DFT results

Within DFT (r2SCAN), an O atom (bonded to 3 Ga; 2.47 Å from the defect) at an O vacancy with one H 3.8 Å away (charge -1; as H on metal; the missing O was bonded to 2 Ga and 1 Zn; the metals nearest to the vacant site are Zn at 1.7 Å, Ga at 1.8 Å, Zn at 2.1 Å, Zn at 2.4 Å and Zn at 2.8 Å) in non-crystalline Ga-Zn oxide of metal composition Ga:Zn = 1:2 (remark: not checked against measurements; a learned potential made the glass; metals trap two of the electrons, and in HSE06 such forms are almost never as stable as charge +1; without the cell's charged background, about 0.2 eV higher per unit of positive charge; with the core hole its sign may differ) is found to have an initial-state oxygen 1s core-electron binding energy minus its mean value in the film without defects of 0.34 eV and an initial-state O 1s core-level binding energy shift relative to the same atom in the defect-free structure of 0.25 eV.

An O atom (bonded to 3 Zn; 3.77 Å from the defect) at interstitial H (charge -1; as H on metal; nearest metals Zn at 1.6 Å, Ga at 1.8 Å, Ga at 2.9 Å, Zn at 3.1 Å and Zn at 3.2 Å) in non-crystalline Ga-Zn oxide of metal composition Ga:Zn = 2:1 was studied in DFT (r2SCAN) (remark: not checked against measurements; a learned potential made the glass; usually not the lowest form at this charge; without the cell's charged background, about 0.2 eV higher per unit of positive charge; with the core hole its sign may differ), where its initial-state oxygen 1s core-electron binding energy minus its mean value in the film without defects equals -1.12 eV and its initial-state O 1s core-level binding energy shift relative to the same atom in the defect-free structure equals -0.03 eV.